DFT results

formula & space group & case & method & remark & result \\
\hline
AgBa₆N & #148 & neutral interstitial carbon atom (Cᵢ), relative to the pure elements, supercell of 32 atoms & GAM & doubtful: it includes the strain energy of another functional's geometry & formation energy -0.11 eV \\
ZnLaPS & #166 & neutral antisite zinc on the lanthanum sublattice (Zn_La), relative to the pure elements, supercell of 32 atoms & PET-OMat-S (machine-learned potential) & - & formation energy 4.07 eV \\
(112̄0)-oriented IrRbTe₂ surface & #166 & 10.3 Å slab & HSE06 & - & electron affinity χ 2.89 eV \\
Sn₂Cd₂AsP₃ & #42 & - & SevenNet-0 (machine-learned potential) & - & formation energy from the elements -0.12 eV/atom \\
K₂HF & #123 & cesium dopant on a potassium site (Cs_K) (next to 4 F and 2 H), 1 out of 16 & HSEsol & - & calculated largest spacing between adjacent energy levels near the Fermi level 4.731 eV; calculated energy separation between the highest filled and lowest empty states 4.731 eV \\
Cd₂Sn₄Te₅S & #65 & - & LDA & - & volume 28.2 Å³ per atom \\
Fe₆BGe₂ & #189 & - & SevenNet-0 (machine-learned potential) & - & formation energy from the elements -0.24 eV/atom \\
ScHfCo2 & P4/mmm & - & HISS & - & N(E) within ~0.2 eV of E_F 0.284 states/eV per atom; spin polarization near the Fermi level 59.93 %; max. atomic spin moment m_s 1.523 μ_B \\
In₄SSeTe₄ & #8 & - & r2SCAN+D3(BJ) & - & unit-cell parameter a 19.78 angstrom; length of lattice vector b 4.094 angstrom; c lattice constant 7.278 angstrom; theoretical density 6.126 g/cm³; avg. NN distance r_NN 2.748 angstrom; conventional unit cell angle β 96.10 deg \\
(110)-oriented Al₃ZnCo₂ surface & #123 & 4.0 Å slab & HSE06 & - & vacuum work function 4.51 eV \\
ordered Sn₀.₁₂₅Si₀.₈₇₅C & #42 & - & PBEsol+D3(BJ) & doubtful: it includes the strain energy of another functional's geometry & formation energy from the elements -0.13 eV/atom \\
(110)-oriented GaCoMn surface & #107 & 4.2 Å slab & r2SCAN & - & calculated band gap 0.00 eV \\